First-principles data

ScMgGa (space group Cmcm)
functional: r²SCAN
formation energy: -0.39 eV/atom

IrNi3Eu2 (space group #194)
functional: r²SCAN
formation energy: -0.26 eV/atom

V3LiO4 (space group #139)
functional: r2SCAN+U
formation energy: -2.30 eV/atom

AuKF4 (space group #88)
functional: GGA-PBE
formation energy: -1.76 eV/atom

Na8P2Se (space group #71)
functional: r²SCAN
formation energy: -0.65 eV/atom

CrSBr (space group #131)
functional: GGA-PBE
formation energy: -0.73 eV/atom

Rh4LaSi4 (space group #97)
functional: r²SCAN
formation energy: -0.79 eV/atom

AlLi2KF6 (space group #63)
functional: r²SCAN
formation energy: -3.46 eV/atom

ZnCdBa (space group #194)
functional: r²SCAN
formation energy: -0.27 eV/atom

VB3C (space group #31), without spin polarization
functional: r²SCAN
formation energy: -0.10 eV/atom

SrCoOS (space group P63mc)
functional: r²SCAN
formation energy: -1.82 eV/atom

K2GeH6 (space group #225)
functional: r²SCAN
formation energy: -0.08 eV/atom

Lu2CSe (space group R-3m)
functional: rev-vdW-DF2
formation energy: -1.24 eV/atom

FeMnTl3S4 (space group #1)
functional: r²SCAN
formation energy: -0.63 eV/atom

Ca(BF4)Br (space group R3m)
functional: r²SCAN
formation energy: -3.19 eV/atom

ReWB (space group #46)
functional: r²SCAN
formation energy: -0.27 eV/atom